Calculated properties

Crystal; Space group; Theory; Modulus of elasticity in shear [GPa]; Tensile modulus [GPa]
CdSnGeAsP; P1, No. 1; r2SCAN+rVV10; 31; 80